DFT results

With r2SCAN, we obtain for SrPdF6 (R-3) a static permittivity of 5.4. With r2SCAN, we obtain for tetragonal VLaO4 (No. 88) (at a pressure of 1.5 GPa) a static permittivity of 17.3.